Relaxed structures from a DFT study of As on O's site at the threading edge (a-type) dislocation in ZnO (P63mc)

They can include metastable forms and reference structures, such as a clean host or a free molecule. Learned potentials proposed many of the starting structures, and made any amorphous part.

The defect in the perfect supercell (AsO335Zn336, charge +1, net moment 2 μB), relaxed in r2SCAN:
672
Lattice="17.7938 -19.6126 0 21.0291 19.6126 0 0 0 10.4225" pbc="T T T"
Zn 22.724 -14.922 0.008
Zn 11.294 -12.123 0.003
Zn 17.795 -12.105 0.003
Zn 24.295 -12.12 0.002
Zn 14.481 -12.036 0.014
Zn 21.108 -12.034 0.014
Zn 16.174 -9.305 0.002
Zn 19.415 -9.304 0.002
Zn 33.892 4.688 0.008
Zn 17.792 -18.147 0.074
Zn 15.885 -14.699 0.189
Zn 19.699 -14.698 0.189
O 17.793 -17.785 2.008
O 22.662 -14.932 1.982
O 11.318 -12.135 1.979
O 14.542 -12.118 1.989
O 17.794 -12.122 1.983
O 21.047 -12.116 1.989
O 24.271 -12.133 1.979
O 9.7 -9.335 1.967
O 12.929 -9.324 1.975
O 16.171 -9.328 1.981
O 19.417 -9.328 1.98
O 22.66 -9.323 1.974
O 25.888 -9.333 1.966
O 8.085 -6.536 1.962
O 11.316 -6.528 1.965
O 14.555 -6.529 1.967
O 17.794 -6.529 1.968
O 21.033 -6.529 1.966
O 24.273 -6.527 1.964
O 27.504 -6.534 1.96
O 30.737 -6.539 1.958
O 6.468 -3.737 1.962
O 9.701 -3.73 1.962
O 12.938 -3.73 1.961
O 16.175 -3.73 1.961
O 19.412 -3.73 1.96
O 22.65 -3.73 1.959
O 25.887 -3.73 1.959
O 29.12 -3.734 1.959
O 32.354 -3.739 1.959
O 1.619 -0.964 1.966
O 37.203 -0.965 1.965
O 4.849 -0.936 1.968
O 8.084 -0.93 1.965
O 11.32 -0.931 1.961
O 14.557 -0.931 1.958
O 17.793 -0.932 1.957
O 21.03 -0.932 1.956
O 24.267 -0.931 1.957
O 27.503 -0.932 1.959
O 30.738 -0.933 1.963
O 33.973 -0.938 1.967
O 3.242 1.872 1.964
O 6.469 1.873 1.975
O 9.704 1.87 1.964
O 12.939 1.869 1.958
O 16.175 1.868 1.955
O 19.412 1.867 1.954
O 22.648 1.867 1.955
O 25.884 1.868 1.958
O 29.119 1.869 1.963
O 32.353 1.871 1.975
O 35.58 1.87 1.964
O 8.094 4.675 1.971
O 11.325 4.671 1.961
O 14.559 4.668 1.956
O 17.794 4.666 1.954
O 21.029 4.666 1.954
O 24.264 4.667 1.956
O 27.498 4.669 1.961
O 30.729 4.672 1.971
O 33.955 4.678 1.982
O 9.709 7.475 1.965
O 12.942 7.469 1.958
O 16.176 7.466 1.955
O 19.411 7.465 1.954
O 22.646 7.465 1.955
O 25.881 7.467 1.959
O 29.115 7.471 1.966
O 11.326 10.274 1.96
O 14.558 10.267 1.957
O 17.793 10.263 1.956
O 21.029 10.263 1.956
O 24.264 10.264 1.958
O 27.498 10.268 1.961
O 16.175 13.063 1.958
O 19.411 13.06 1.958
O 22.647 13.06 1.959
O 25.882 13.064 1.961
O 17.791 15.857 1.964
O 21.029 15.857 1.964
O 24.266 15.859 1.965
O 16.122 -14.901 2.109
O 19.466 -14.899 2.111
Zn 14.495 -15.906 2.647
Zn 17.795 -15.868 2.573
Zn 21.094 -15.903 2.647
Zn 12.926 -13.064 2.619
Zn 22.663 -13.061 2.619
Zn 11.313 -10.263 2.602
Zn 24.276 -10.26 2.602
Zn 27.506 -10.269 2.592
Zn 14.544 -10.237 2.615
Zn 17.794 -10.238 2.61
Zn 21.045 -10.235 2.615
Zn 9.701 -7.466 2.593
Zn 12.934 -7.45 2.598
Zn 25.888 -7.463 2.591
Zn 29.119 -7.471 2.587
Zn 16.174 -7.45 2.599
Zn 19.415 -7.449 2.599
Zn 22.655 -7.448 2.597
Zn 4.861 -4.686 2.591
Zn 8.088 -4.67 2.59
Zn 11.32 -4.659 2.591
Zn 14.557 -4.657 2.591
Zn 17.794 -4.656 2.591
Zn 21.032 -4.656 2.589
Zn 24.269 -4.657 2.589
Zn 27.502 -4.666 2.587
Zn 30.733 -4.674 2.586
Zn 3.25 -1.896 2.6
Zn 6.475 -1.873 2.592
Zn 9.706 -1.864 2.59
Zn 12.941 -1.861 2.588
Zn 16.176 -1.86 2.586
Zn 19.412 -1.86 2.585
Zn 22.648 -1.861 2.585
Zn 25.883 -1.863 2.586
Zn 29.116 -1.869 2.588
Zn 32.347 -1.877 2.59
Zn 35.571 -1.898 2.6
Zn 1.668 0.892 2.596
Zn 4.867 0.924 2.602
Zn 8.095 0.934 2.595
Zn 11.326 0.936 2.589
Zn 14.56 0.937 2.585
Zn 17.794 0.937 2.583
Zn 21.029 0.937 2.583
Zn 24.264 0.936 2.584
Zn 27.497 0.934 2.588
Zn 30.728 0.93 2.594
Zn 33.956 0.921 2.602
Zn 37.155 0.891 2.596
Zn 6.494 3.737 2.611
Zn 9.717 3.736 2.594
Zn 12.945 3.735 2.587
Zn 16.178 3.735 2.583
Zn 19.411 3.734 2.582
Zn 22.645 3.734 2.583
Zn 25.877 3.734 2.587
Zn 29.107 3.734 2.594
Zn 32.33 3.734 2.61
Zn 8.1 6.544 2.601
Zn 11.329 6.538 2.59
Zn 14.56 6.534 2.584
Zn 17.794 6.532 2.582
Zn 21.028 6.532 2.583
Zn 24.262 6.533 2.585
Zn 27.495 6.535 2.59
Zn 30.725 6.54 2.601
Zn 12.942 9.335 2.586
Zn 16.175 9.331 2.584
Zn 19.41 9.329 2.583
Zn 22.646 9.33 2.584
Zn 25.88 9.333 2.587
Zn 29.113 9.338 2.593
Zn 14.554 12.131 2.586
Zn 17.791 12.126 2.586
Zn 21.028 12.125 2.586
Zn 24.266 12.128 2.588
Zn 27.502 12.134 2.59
Zn 16.166 14.924 2.589
Zn 19.408 14.92 2.591
Zn 22.649 14.921 2.592
Zn 21.029 17.714 2.602
Zn 16.169 -12.986 2.658
Zn 19.421 -12.985 2.659
O 14.529 -15.894 4.611
O 17.794 -15.888 4.589
O 21.059 -15.893 4.612
O 12.941 -13.074 4.595
O 22.648 -13.072 4.595
O 16.176 -13.033 4.62
O 19.413 -13.032 4.621
O 11.323 -10.27 4.579
O 14.555 -10.258 4.59
O 17.794 -10.259 4.589
O 21.034 -10.256 4.59
O 24.266 -10.268 4.579
O 27.499 -10.272 4.569
O 9.706 -7.47 4.57
O 12.939 -7.46 4.574
O 16.176 -7.46 4.576
O 19.413 -7.459 4.576
O 22.649 -7.458 4.573
O 25.883 -7.468 4.569
O 29.116 -7.472 4.564
O 4.86 -4.68 4.567
O 8.09 -4.67 4.567
O 11.322 -4.663 4.568
O 14.558 -4.662 4.568
O 17.794 -4.661 4.568
O 21.03 -4.661 4.567
O 24.266 -4.662 4.566
O 27.5 -4.668 4.564
O 30.733 -4.673 4.564
O 3.246 -1.885 4.574
O 6.473 -1.871 4.569
O 9.705 -1.865 4.567
O 12.94 -1.863 4.565
O 16.176 -1.863 4.564
O 19.412 -1.862 4.563
O 22.648 -1.863 4.563
O 25.883 -1.864 4.563
O 29.117 -1.868 4.565
O 32.349 -1.873 4.568
O 35.577 -1.887 4.574
O 1.657 0.9 4.559
O 4.855 0.931 4.581
O 8.087 0.935 4.573
O 11.322 0.936 4.566
O 14.557 0.936 4.562
O 17.793 0.936 4.561
O 21.029 0.936 4.56
O 24.265 0.936 4.562
O 27.501 0.935 4.565
O 30.735 0.932 4.572
O 33.968 0.929 4.58
O 37.166 0.899 4.559
O 6.475 3.738 4.587
O 9.707 3.736 4.571
O 12.941 3.735 4.564
O 16.176 3.735 4.561
O 19.411 3.735 4.559
O 22.647 3.735 4.56
O 25.882 3.734 4.564
O 29.116 3.734 4.571
O 32.349 3.735 4.586
O 8.088 6.54 4.578
O 11.322 6.537 4.567
O 14.557 6.535 4.562
O 17.793 6.534 4.56
O 21.029 6.534 4.56
O 24.265 6.534 4.562
O 27.501 6.535 4.568
O 30.736 6.537 4.578
O 12.938 9.336 4.564
O 16.174 9.334 4.561
O 19.411 9.333 4.561
O 22.648 9.333 4.562
O 25.884 9.335 4.565
O 29.12 9.337 4.57
O 14.554 12.134 4.563
O 17.791 12.133 4.563
O 21.029 12.132 4.564
O 24.267 12.133 4.565
O 27.504 12.135 4.566
O 16.168 14.931 4.565
O 19.41 14.931 4.568
O 22.648 14.931 4.568
O 21.029 17.732 4.576
Zn 17.794 -17.822 5.072
Zn 16.139 -14.917 5.125
Zn 19.448 -14.916 5.125
Zn 22.673 -14.933 5.235
Zn 11.312 -12.133 5.211
Zn 14.534 -12.112 5.234
Zn 21.055 -12.111 5.234
Zn 24.277 -12.13 5.21
Zn 9.7 -9.334 5.201
Zn 12.929 -9.32 5.207
Zn 16.174 -9.318 5.212
Zn 19.415 -9.317 5.212
Zn 22.66 -9.318 5.207
Zn 25.89 -9.331 5.2
Zn 8.087 -6.537 5.195
Zn 11.318 -6.527 5.198
Zn 14.556 -6.523 5.201
Zn 17.794 -6.522 5.201
Zn 21.033 -6.522 5.2
Zn 24.272 -6.525 5.196
Zn 27.503 -6.534 5.193
Zn 30.734 -6.541 5.191
Zn 6.473 -3.741 5.196
Zn 9.705 -3.732 5.195
Zn 12.94 -3.728 5.195
Zn 16.176 -3.726 5.194
Zn 19.413 -3.726 5.194
Zn 22.649 -3.727 5.193
Zn 25.885 -3.73 5.192
Zn 29.117 -3.736 5.192
Zn 32.348 -3.744 5.194
Zn 1.627 -0.971 5.207
Zn 37.195 -0.972 5.207
Zn 4.86 -0.944 5.201
Zn 8.091 -0.935 5.197
Zn 11.325 -0.931 5.194
Zn 14.559 -0.929 5.191
Zn 17.794 -0.929 5.19
Zn 21.03 -0.929 5.19
Zn 24.265 -0.931 5.19
Zn 27.499 -0.933 5.192
Zn 30.731 -0.938 5.196
Zn 33.961 -0.946 5.2
Zn 35.574 1.849 5.236
Zn 3.249 1.85 5.237
Zn 6.478 1.865 5.205
Zn 9.71 1.868 5.198
Zn 12.943 1.869 5.192
Zn 16.177 1.869 5.189
Zn 19.412 1.869 5.188
Zn 22.646 1.868 5.189
Zn 25.88 1.867 5.191
Zn 29.113 1.866 5.197
Zn 32.345 1.862 5.205
Zn 8.102 4.674 5.205
Zn 11.33 4.67 5.195
Zn 14.561 4.668 5.19
Zn 17.794 4.667 5.188
Zn 21.028 4.666 5.188
Zn 24.262 4.667 5.19
Zn 27.493 4.668 5.195
Zn 30.721 4.671 5.205
Zn 33.944 4.678 5.235
Zn 9.713 7.476 5.199
Zn 12.943 7.469 5.192
Zn 16.177 7.466 5.189
Zn 19.411 7.464 5.188
Zn 22.645 7.465 5.189
Zn 25.879 7.467 5.192
Zn 29.111 7.471 5.199
Zn 11.326 10.274 5.193
Zn 14.558 10.265 5.19
Zn 17.793 10.262 5.189
Zn 21.028 10.261 5.19
Zn 24.264 10.263 5.191
Zn 27.498 10.268 5.195
Zn 16.172 13.06 5.191
Zn 19.41 13.057 5.192
Zn 22.647 13.058 5.193
Zn 25.884 13.062 5.193
Zn 17.786 15.85 5.195
Zn 21.028 15.852 5.198
Zn 24.27 15.852 5.196
Zn 17.794 -12.103 5.258
O 17.793 -17.861 7.05
O 16.158 -14.925 7.128
O 19.429 -14.925 7.128
O 22.647 -14.935 7.213
O 11.318 -12.136 7.189
O 14.549 -12.129 7.209
O 17.794 -12.139 7.232
O 21.039 -12.128 7.208
O 24.27 -12.134 7.188
O 9.702 -9.336 7.178
O 12.932 -9.327 7.184
O 16.178 -9.331 7.189
O 19.41 -9.331 7.189
O 22.656 -9.326 7.183
O 25.887 -9.334 7.177
O 8.085 -6.536 7.173
O 11.317 -6.529 7.175
O 14.557 -6.531 7.178
O 17.794 -6.53 7.178
O 21.031 -6.53 7.177
O 24.271 -6.528 7.173
O 27.503 -6.534 7.171
O 30.736 -6.539 7.169
O 6.469 -3.736 7.174
O 9.701 -3.731 7.172
O 12.938 -3.731 7.172
O 16.175 -3.731 7.172
O 19.412 -3.731 7.171
O 22.649 -3.731 7.17
O 25.887 -3.731 7.169
O 29.12 -3.734 7.17
O 32.353 -3.738 7.171
O 1.623 -0.969 7.182
O 37.199 -0.97 7.182
O 4.852 -0.932 7.179
O 8.085 -0.931 7.175
O 11.321 -0.931 7.171
O 14.557 -0.931 7.169
O 17.793 -0.932 7.168
O 21.03 -0.932 7.167
O 24.267 -0.932 7.168
O 27.503 -0.932 7.17
O 30.737 -0.934 7.173
O 33.97 -0.934 7.178
O 3.22 1.874 7.216
O 6.464 1.869 7.184
O 9.702 1.869 7.176
O 12.939 1.868 7.17
O 16.175 1.867 7.167
O 19.412 1.867 7.165
O 22.648 1.867 7.166
O 25.884 1.867 7.169
O 29.121 1.868 7.175
O 32.358 1.867 7.183
O 35.602 1.873 7.216
O 8.09 4.674 7.182
O 11.324 4.67 7.172
O 14.559 4.668 7.167
O 17.794 4.666 7.165
O 21.029 4.666 7.165
O 24.264 4.666 7.167
O 27.499 4.668 7.172
O 30.733 4.671 7.182
O 33.97 4.675 7.213
O 9.709 7.474 7.176
O 12.941 7.469 7.169
O 16.176 7.466 7.166
O 19.411 7.464 7.165
O 22.647 7.465 7.166
O 25.881 7.466 7.17
O 29.116 7.47 7.177
O 11.325 10.274 7.171
O 14.558 10.266 7.167
O 17.793 10.263 7.166
O 21.029 10.262 7.167
O 24.265 10.263 7.169
O 27.499 10.268 7.172
O 16.173 13.061 7.168
O 19.41 13.058 7.17
O 22.647 13.059 7.17
O 25.884 13.063 7.17
O 17.789 15.853 7.171
O 21.029 15.852 7.175
O 24.268 15.854 7.172
Zn 17.794 -15.956 7.367
Zn 14.559 -15.867 7.822
Zn 21.029 -15.865 7.823
Zn 12.926 -13.062 7.827
Zn 16.163 -13.065 7.822
Zn 19.425 -13.064 7.822
Zn 22.663 -13.06 7.826
Zn 11.316 -10.263 7.811
Zn 24.273 -10.26 7.81
Zn 27.505 -10.27 7.802
Zn 14.551 -10.246 7.812
Zn 17.794 -10.249 7.83
Zn 21.038 -10.245 7.812
Zn 9.703 -7.466 7.803
Zn 12.935 -7.454 7.805
Zn 16.175 -7.454 7.809
Zn 19.413 -7.453 7.809
Zn 22.654 -7.452 7.804
Zn 25.887 -7.463 7.801
Zn 29.118 -7.471 7.798
Zn 4.862 -4.687 7.799
Zn 8.089 -4.67 7.8
Zn 11.321 -4.66 7.8
Zn 14.558 -4.658 7.801
Zn 17.794 -4.657 7.801
Zn 21.031 -4.657 7.8
Zn 24.268 -4.659 7.798
Zn 27.501 -4.666 7.798
Zn 30.732 -4.674 7.798
Zn 3.252 -1.897 7.798
Zn 6.475 -1.872 7.803
Zn 9.707 -1.864 7.8
Zn 12.941 -1.862 7.798
Zn 16.176 -1.861 7.797
Zn 19.412 -1.86 7.796
Zn 22.648 -1.861 7.796
Zn 25.883 -1.863 7.796
Zn 29.115 -1.869 7.798
Zn 32.346 -1.875 7.802
Zn 35.569 -1.899 7.797
Zn 1.616 0.895 7.8
Zn 4.858 0.928 7.815
Zn 8.091 0.934 7.805
Zn 11.325 0.936 7.799
Zn 14.559 0.937 7.796
Zn 17.794 0.937 7.794
Zn 21.029 0.936 7.794
Zn 24.264 0.936 7.795
Zn 27.498 0.934 7.798
Zn 30.732 0.93 7.804
Zn 33.965 0.926 7.814
Zn 37.206 0.894 7.8
Zn 6.485 3.734 7.81
Zn 9.714 3.736 7.803
Zn 12.944 3.735 7.797
Zn 16.177 3.735 7.794
Zn 19.411 3.734 7.793
Zn 22.645 3.734 7.794
Zn 25.878 3.734 7.797
Zn 29.109 3.734 7.803
Zn 32.338 3.731 7.81
Zn 8.099 6.543 7.809
Zn 11.328 6.537 7.8
Zn 14.56 6.534 7.795
Zn 17.794 6.532 7.793
Zn 21.028 6.532 7.793
Zn 24.262 6.532 7.796
Zn 27.495 6.535 7.8
Zn 30.726 6.539 7.809
Zn 12.941 9.335 7.797
Zn 16.175 9.331 7.794
Zn 19.41 9.329 7.794
Zn 22.646 9.329 7.795
Zn 25.881 9.332 7.798
Zn 29.114 9.338 7.803
Zn 14.554 12.13 7.796
Zn 17.79 12.126 7.796
Zn 21.028 12.125 7.796
Zn 24.267 12.127 7.797
Zn 27.502 12.133 7.799
Zn 16.165 14.923 7.797
Zn 19.406 14.92 7.799
Zn 22.651 14.92 7.8
Zn 21.029 17.711 7.801
As 17.794 -15.873 9.773
O 14.526 -15.849 9.819
O 21.062 -15.847 9.819
O 12.927 -13.062 9.808
O 22.663 -13.06 9.808
O 16.116 -12.96 9.809
O 19.474 -12.957 9.809
O 11.319 -10.264 9.79
O 24.271 -10.262 9.789
O 27.501 -10.272 9.78
O 14.54 -10.207 9.79
O 17.794 -10.243 9.806
O 21.049 -10.205 9.789
O 9.705 -7.467 9.781
O 25.885 -7.464 9.779
O 29.116 -7.473 9.775
O 12.933 -7.442 9.782
O 16.176 -7.449 9.787
O 19.412 -7.449 9.786
O 22.656 -7.44 9.781
O 4.872 -4.693 9.776
O 8.091 -4.669 9.778
O 11.321 -4.656 9.778
O 14.558 -4.656 9.779
O 17.794 -4.655 9.779
O 21.03 -4.656 9.778
O 24.268 -4.655 9.776
O 27.5 -4.667 9.775
O 30.73 -4.673 9.775
O 3.278 -1.92 9.776
O 6.477 -1.869 9.781
O 9.707 -1.863 9.778
O 12.941 -1.861 9.776
O 16.176 -1.86 9.774
O 19.412 -1.86 9.774
O 22.648 -1.861 9.773
O 25.883 -1.862 9.774
O 29.115 -1.868 9.776
O 32.345 -1.872 9.78
O 35.544 -1.922 9.775
O 1.673 0.817 9.789
O 37.148 0.814 9.788
O 4.853 0.937 9.793
O 8.089 0.934 9.783
O 11.323 0.936 9.777
O 14.558 0.937 9.773
O 17.794 0.937 9.772
O 21.029 0.937 9.771
O 24.265 0.936 9.773
O 27.5 0.935 9.776
O 30.733 0.931 9.782
O 33.969 0.934 9.792
O 6.495 3.73 9.789
O 9.714 3.734 9.78
O 12.943 3.735 9.775
O 16.177 3.735 9.771
O 19.411 3.735 9.77
O 22.646 3.735 9.771
O 25.879 3.734 9.774
O 29.109 3.732 9.78
O 32.329 3.727 9.789
O 8.095 6.539 9.787
O 11.324 6.536 9.778
O 14.558 6.534 9.773
O 17.793 6.534 9.771
O 21.029 6.533 9.771
O 24.264 6.533 9.773
O 27.499 6.534 9.778
O 30.73 6.536 9.788
O 12.938 9.334 9.774
O 16.173 9.332 9.772
O 19.41 9.331 9.772
O 22.647 9.332 9.773
O 25.884 9.333 9.776
O 29.119 9.335 9.781
O 14.55 12.129 9.773
O 17.789 12.128 9.774
O 21.029 12.128 9.774
O 24.269 12.129 9.775
O 27.507 12.131 9.777
O 16.157 14.917 9.774
O 19.404 14.921 9.778
O 22.654 14.922 9.779
O 21.029 17.705 9.784
Zn 9.694 -9.33 10.412
Zn 12.911 -9.294 10.421
Zn 22.679 -9.292 10.42
Zn 25.896 -9.327 10.411
Zn 8.085 -6.536 10.407
Zn 11.311 -6.517 10.41
Zn 14.555 -6.518 10.411
Zn 17.794 -6.514 10.413
Zn 21.034 -6.516 10.41
Zn 24.279 -6.515 10.409
Zn 27.505 -6.532 10.405
Zn 30.734 -6.541 10.402
Zn 6.475 -3.74 10.406
Zn 9.704 -3.729 10.407
Zn 12.94 -3.725 10.406
Zn 16.176 -3.723 10.406
Zn 19.413 -3.722 10.405
Zn 22.65 -3.724 10.404
Zn 25.887 -3.726 10.404
Zn 29.116 -3.736 10.404
Zn 32.345 -3.744 10.404
Zn 1.658 -1.063 10.416
Zn 37.163 -1.065 10.416
Zn 4.865 -0.94 10.412
Zn 8.094 -0.934 10.409
Zn 11.326 -0.93 10.405
Zn 14.56 -0.928 10.403
Zn 17.794 -0.927 10.402
Zn 21.03 -0.928 10.401
Zn 24.265 -0.93 10.402
Zn 27.498 -0.932 10.404
Zn 30.727 -0.939 10.408
Zn 33.956 -0.943 10.411
Zn 3.238 1.866 10.41
Zn 6.481 1.861 10.42
Zn 9.711 1.867 10.408
Zn 12.944 1.869 10.403
Zn 16.177 1.869 10.4
Zn 19.412 1.869 10.399
Zn 22.646 1.868 10.4
Zn 25.88 1.867 10.402
Zn 29.111 1.865 10.408
Zn 32.341 1.857 10.419
Zn 35.584 1.863 10.41
Zn 8.115 4.675 10.417
Zn 11.334 4.67 10.407
Zn 14.562 4.668 10.401
Zn 17.795 4.666 10.399
Zn 21.028 4.666 10.399
Zn 24.26 4.666 10.401
Zn 27.489 4.668 10.406
Zn 30.708 4.671 10.417
Zn 9.718 7.477 10.41
Zn 12.945 7.468 10.403
Zn 16.177 7.464 10.4
Zn 19.411 7.463 10.399
Zn 22.645 7.463 10.4
Zn 25.878 7.466 10.404
Zn 29.106 7.471 10.411
Zn 11.328 10.274 10.405
Zn 14.557 10.262 10.402
Zn 17.792 10.258 10.401
Zn 21.028 10.258 10.401
Zn 24.264 10.259 10.403
Zn 27.497 10.265 10.406
Zn 16.167 13.05 10.404
Zn 19.408 13.048 10.404
Zn 22.648 13.049 10.405
Zn 25.888 13.052 10.406
Zn 17.773 15.823 10.41
Zn 21.028 15.825 10.41
Zn 24.283 15.826 10.411
